| Crystal | Space group | Functional | Number of 4p electrons per gallium atom in filled states | Occupied Ga 4p band centre relative to E_F [eV] |
|---|---|---|---|---|
| Ba2Ni5Ga4 | Fmmm, No. 69 | r²SCAN | 2.5 | -2.82 |